[PET-OMAD-S (machine-learned potential)] RhCuLaGe₂ [I-4m2, no. 119]: elastic stiffness coefficient c44 = 52.43 GPa, ν_H = 0.330, longitudinal sound velocity v_l (polycrystalline) = 4.426 km s⁻¹, transverse elastic wave velocity in the polycrystal = 2.228 km s⁻¹, θ_D from the mean sound velocity = 283.8 K
[PET-OMat-S (machine-learned potential)] Al₃NiCo₄ [R3m, no. 160]: elastic stiffness coefficient c44 = 73.40 GPa, ν_H = 0.290, longitudinal sound velocity v_l (polycrystalline) = 6.110 km s⁻¹, transverse elastic wave velocity in the polycrystal = 3.322 km s⁻¹, θ_D from the mean sound velocity = 479.3 K
[r2SCAN] ordered Cs₀.₅Rb₀.₅CdAs [P4mm, no. 99]: elastic stiffness coefficient c44 = 8.49 GPa, ν_H = 0.251, longitudinal sound velocity v_l (polycrystalline) = 2.728 km s⁻¹, transverse elastic wave velocity in the polycrystal = 1.572 km s⁻¹, θ_D from the mean sound velocity = 165.5 K
[PET-OMAD-S (machine-learned potential)] ordered Hf₀.₅Zr₁.₅Pd [P4mm, no. 99]: elastic stiffness coefficient c44 = 69.69 GPa, ν_H = 0.363, longitudinal sound velocity v_l (polycrystalline) = 4.272 km s⁻¹, transverse elastic wave velocity in the polycrystal = 1.983 km s⁻¹, θ_D from the mean sound velocity = 247.9 K
[MACE-MPA-0 (machine-learned potential)] LaBaO₂I [I4mm, no. 107]: elastic stiffness coefficient c44 = 2.20 GPa, ν_H = 0.347, longitudinal sound velocity v_l (polycrystalline) = 3.096 km s⁻¹, transverse elastic wave velocity in the polycrystal = 1.500 km s⁻¹, θ_D from the mean sound velocity = 168.1 K
[PBEsol] stannite-type HgCu₂GeTe₄: elastic stiffness coefficient c44 = 29.59 GPa, ν_H = 0.326, longitudinal sound velocity v_l (polycrystalline) = 3.488 km s⁻¹, transverse elastic wave velocity in the polycrystal = 1.771 km s⁻¹, θ_D from the mean sound velocity = 194.7 K
[EAM (force field)] Al₂W₃Ti₃ [R32, no. 155]: elastic stiffness coefficient c44 = 86.65 GPa, ν_H = 0.344, longitudinal sound velocity v_l (polycrystalline) = 5.418 km s⁻¹, transverse elastic wave velocity in the polycrystal = 2.639 km s⁻¹, θ_D from the mean sound velocity = 340.8 K
[PET-OMAD-S (machine-learned potential)] GaAg₂Ca₃ [P4/mmm, no. 123]: elastic stiffness coefficient c44 = 28.37 GPa, ν_H = 0.280
[PET-OMat-S (machine-learned potential)] Cd₃Zn₃Ba₅ [P-6m2, no. 187]: elastic stiffness coefficient c44 = 5.81 GPa, max. Γ phonon freq. (computed cell) = 169.9 cm⁻¹, ΔH_mix relative to Ba₅Zn₆ (P-6m2) and Ba₅Cd₆ (P-6m2) = -11.69 meV atom⁻¹, ν_H = 0.335, longitudinal sound velocity v_l (polycrystalline) = 2.324 km s⁻¹, transverse elastic wave velocity in the polycrystal = 1.158 km s⁻¹
[MACE-MPA-0 (machine-learned potential)] ScTi4In5 [P4/mmm]: elastic stiffness coefficient c44 = 72.83 GPa, ν_H = 0.275, longitudinal sound velocity v_l (polycrystalline) = 4.730 km s⁻¹, transverse elastic wave velocity in the polycrystal = 2.634 km s⁻¹, θ_D from the mean sound velocity = 323.3 K
[r2SCAN] 2H-barium nickel trioxide [P6₃/mmc, no. 194]: elastic stiffness coefficient c44 = 6.18 GPa, ν_H = 0.365
[MACE-MPA-0 (machine-learned potential)] ordered In₀.₂₅Al₀.₇₅As₀.₅Sb₀.₅ [P3m1, no. 156]: elastic stiffness coefficient c44 = 20.71 GPa, ν_H = 0.313, Vickers hardness (empirical model) = 3.402 GPa, longitudinal sound velocity v_l (polycrystalline) = 4.343 km s⁻¹, transverse elastic wave velocity in the polycrystal = 2.264 km s⁻¹, θ_D from the mean sound velocity = 248.9 K